Calculated properties

We ran optB88-vdW on tetragonal AgGaS2 and found that its theoretical energy band gap is 1.00 eV. As measured, it has a band gap of 2.7 eV. We ran HSE06 on Mg2AgInSe4 (I-42m) (-1.5% isotropic strain within the (100) plane) and found that its theoretical energy band gap is 2.17 eV. When wurtzite BP (P63mc) is calculated with HISS, the theoretical energy band gap is 2.05 eV. Experimentally, BP (adamantine, F-43m) has a band gap of 2.0 eV (300 K). When Ga4P3Bi (P-43m) is calculated with TASK, the theoretical energy band gap is 0.85 eV. When kesterite Cu2ZnSnSe4 (I-4) (+1% biaxial strain in the (100) plane) is calculated with HSE06, the theoretical energy band gap is 0.88 eV. Measurements on unstrained Cu2ZnSnSe4 (I-4) find a band gap of 1.05 eV (single crystal, electrolyte electroreflectance). When Pb2InO3F (P4/nmm) is calculated with HSE06, the theoretical energy band gap is 2.96 eV. We ran vdW-DF3-opt2 on PtCuAgSb (F-43m) and found that its theoretical energy band gap is 0.00 eV. We ran HSEsol+SOC on ScTaP2 (R-3m) and found that its theoretical energy band gap is 0.00 eV. When SnGe3S8 (P1) is calculated with HSE06, the theoretical energy band gap is 3.21 eV. When GaAl4Sb2N3 (C2) is calculated with HISS+SOC, the theoretical energy band gap is 0.00 eV. We ran PBEsol on MoAg3 (Pmmm) and found that its theoretical energy band gap is 0.00 eV. When infinite-layer CaCuO2 (+3% isotropic strain within the (100) plane) is calculated with PBEsol, the theoretical energy band gap is 0.00 eV. When unstrained CaCuO2 (P4/mmm) is measured, the band gap is 1.5 eV.